Calculated properties

orthorhombic LiY in Cmmm | HSE03 (remark: doubtful: the cell and its end members may not have kept one structure) | enthalpy of mixing ΔH_mix with respect to pure P63/mmc lithium and P63/mmc yttrium: 122.7 meV atom⁻¹
orthorhombic Li5Y3 in Amm2 | HSE03 (remark: doubtful: the cell and its end members may not have kept one structure) | enthalpy of mixing ΔH_mix with respect to pure P63/mmc lithium and P63/mmc yttrium: 169.4 meV atom⁻¹